AgCu2Al2In2 [Amm2] by HSE12s => volume 17.7 Å³/atom